Simulation summary

compound  space group  system  method  remark  result
theta-Al2O3  C2/m  vacancy of Al, on the Al site with 4 O neighbours at a mean 1.77 Å, net spin 2 μB at charge +1 and 3 μB at charge 0  hybrid DFT (HSE06)  the spin is unsure  transition level above valence band (+1/0) 0.86 eV; transition level below conduction band (+1/0) 5.71 eV
c-BN  -  Ta interstitial  hybrid DFT (HSE06)  a lower state may be missing; spin-orbit coupling matters here, and is left out; less sure for a partly filled d or f shell; an unsure finite-size correction; the host's gap may be too narrow; the guest may have taken a host atom's site; this method missed its lab check  transition level above valence band (+5/+3) 0.44 eV; transition level below conduction band (+5/+3) 5.35 eV
InGaZnO₄  P2/m  substitutional Mg impurity at the Zn site adjacent to a missing Zn atom, with its cations ordered, net spin 1 μB at charge -1 and 0 μB at charge -2  DFT (r2SCAN)  one charge is never the lowest (negative U); this method missed its lab check  transition level above valence band (-1/-2) 0.42 eV; transition level below conduction band (-1/-2) 1.37 eV
GaP  -  substitutional Pt impurity at the Ga site, net spin 1 μB at charge -2 and 0 μB at charge -3  hybrid DFT (HSE06)  -  transition level above valence band (-2/-3) 2.07 eV; transition level below conduction band (-2/-3) 0.18 eV
monoclinic HfO₂  P2₁/c  substitutional Ti impurity at the Hf site adjacent to a N interstitial, net spin 0 μB at charge +3 and 1 μB at charge +2, in a metastable form at charge +3  HISS  this method missed its lab check  transition level above valence band (+3/+2) 1.66 eV; transition level below conduction band (+3/+2) 4.92 eV
HfSiO₄  I4₁/amd  substitutional B impurity at the Si site adjacent to antisite Si on the Hf sublattice, in its lowest form at each charge  hybrid DFT (HSE06)  not checked against measurements  transition level above valence band (-1/-2) 5.79 eV; pressure coefficient of the transition level's height above the valence band (-1/-2) 72 meV/GPa; pressure coefficient of the transition level's depth below the conduction band (-1/-2) -48 meV/GPa
GaN  -  substitutional Be impurity at the Ga site adjacent to a substitutional Mg impurity at the Ga site, net spin 1 μB at charge +1 and 0 μB at charge 0  HISS  one charge is never the lowest (negative U); the spin is unsure; this method missed its lab check  transition level above valence band (+1/0) 0.85 eV; transition level below conduction band (+1/0) 3.21 eV
ZrO2  P42/nmc  Be on Zr's site  DD-RSH-CAM  -  transition level above valence band (+3/+2) 2.20 eV; transition level below conduction band (+3/+2) 4.44 eV; transition level above valence band (+2/-2) 2.33 eV; transition level below conduction band (+2/-2) 4.31 eV